Computed values

TiSnS4 [P-3m1] by LDA (remark: doubtful: the gap is so narrow that the bands may be inverted) → hole mass (harmonic mean over directions) 0.728 m_e